According to r2SCAN+SOC, tetragonal Ni2HfSi2 in No. 139 has a density of states within about 0.4 eV of the Fermi energy of 0.525 states/eV per atom.

According to WC, Sc substituting for Pd in Pd3In in Pm-3m (1 in 24) has a density of states within about 0.4 eV of the Fermi energy of 0.530 states/eV per atom.

At the r2SCAN+SOC level, Al-site Tl in rhombohedral AlV7 in No. 166 (1/4 substitution) shows a density of states within about 0.4 eV of the Fermi energy of 1.195 states/eV per atom.

At the DFT-HSE06 level, Ge substituting for Ga in SrGaSi in P-6m2 (1 in 8) shows a density of states within about 0.4 eV of the Fermi energy of 0.323 states/eV per atom.

At the optPBE-vdW level, orthorhombic Ti2B3 in No. 63 shows a density of states within about 0.4 eV of the Fermi energy of 0.359 states/eV per atom.

According to DFT-r2SCAN, a neutral Cu vacancy (site 3 of 4) in AgCu3In in P-1 (30-atom cell) has a density of states within about 0.4 eV of the Fermi energy of 0.296 states/eV per atom.

At the DFT-PBEsol level, As substituting for Ge in WGe2 in I4/mmm (1 in 18) shows a density of states within about 0.4 eV of the Fermi energy of 0.280 states/eV per atom.

At the DFT-PBEsol level, Rh-site Pt in hexagonal CoRh3 in No. 194 (1/18 substitution) (remark: doubtful: two programs disagree under PBEsol) shows a density of states within about 0.4 eV of the Fermi energy of 1.307 states/eV per atom, a M_tot per cell of 19.94 Bohr magnetons and a highest spin magnetic moment among all atomic sites of 1.994 Bohr magnetons.